Simulation summary

Q: What does r²SCAN+rVV10 give for HfO2:Ce (Pca2₁, Ce on 6.25% of cation sites) (coherent with the (001) plane of the polar phase at +3% biaxial strain, in its own most stable orientation, one SQS supercell (Hf30Ce2O64))?
A: The effective coordination number of Ce is 6.6, the mean bond length of Ce is 2.279 Å, the effective coordination number of Hf is 6.5, the mean bond length of Hf is 2.141 Å, the effective coordination number of O is 3.3 and the mean bond length of O is 2.147 Å.